First-principles data

| Compound | Space group | Method | Calculated electronic band gap Eg with SOC included [eV] |
|---|---|---|---|
| VCr2Ir3 | Cmmm | r2SCAN | 0.00 |
| La6Sb5P | C2/m | HSE06 | 0.00 |
| Y5Ir4In | P4/mmm | r2SCAN | 0.00 |
| BaIrIn5 | P4/mmm | r2SCAN | 0.00 |
| Fe2Ir | Cmcm | r2SCAN | 0.00 |
| La4Te2S3 | Cmce | HSE06 | 0.00 |
| Sr2Ir7In12 | P-6 | r2SCAN | 0.00 |
| SrAu2BiSb | P21/m | HSE06 | 0.00 |
| NaTlMn2I8 | P-3 | r2SCAN+U+rVV10 | 0.00 |
| Sr2CaSn5 | Cmcm | r2SCAN | 0.00 |
| CaMg5Sn2 | Immm | r2SCAN | 0.00 |
| Sr3Pa2PuP6 | C2/m | r2SCAN+rVV10 | 0.00 |
| BaCuTe2S4 | I-42m | r2SCAN | 0.00 |
| TiPt5P | P4/mmm | r2SCAN | 0.00 |
| PdAuZn | Cm | r2SCAN | 0.00 |
| LaAu2GaSn | P4/nmm | r2SCAN | 0.00 |
| Y6As3P2Te | C2/m | r2SCAN | 0.00 |
| CuPdTe2 | C2/m | r2SCAN | 0.00 |
| Ta2Ga5 | P4/mbm | r2SCAN | 0.00 |
| Sc6RuSb2 | P-62m | r2SCAN | 0.00 |
| Ba4Au3Br | Cmmm | HSE06 | 0.00 |
| YTiPt6 | P4/mmm | r2SCAN | 0.00 |
| AcAl2 | P6/mmm | r2SCAN | 0.00 |
| BiV5O10 | P1 | HSE06 | 0.94 |